Ta$_{3}$Si$_{5}$C$_{8}$ in P3m1, Nb atom occupying a Ta lattice site (site 1 of 3), Nb doping level: 16.7%; LDA; density of states within about 0.4 eV of the Fermi energy 0.326 states/eV per atom